Computed values

PBE0@PBE gives zinc-blende GaSb (at a pressure of 3 GPa) a calculated band gap Eg of 1.7 eV. In experiments on GaSb (cubic, F-43m) at ambient pressure, the band gap is 0.7 eV (300 K).
r²SCAN+rVV10 predicts that GaB5N3P3 (#38) has an average electron effective mass of 0.23 m₀.
revPBE predicts that tetragonal rutile SnO2 (uniaxial strain ∥ [001]: +0.75%) (remark: without LO-TO splitting) has a highest-frequency Γ mode without LO–TO splitting of 675 cm-1. When unstrained SnO2 (rutile, P42/mnm) is measured, the highest zone-centre phonon is 782 cm⁻¹ (single crystal, B2g).
GGA-PBE gives Al3AsSb2 (#156) (remark: doubtful: it includes the strain energy of another functional's geometry) an E_f of -0.2 eV per atom.